At the r2SCAN level, intermetallic MgAl₃ [I4/mmm] (using the VAl₃ cell parameters) shows a lowest optical phonon at the zone centre (negative if imaginary) of 240.8 cm⁻¹.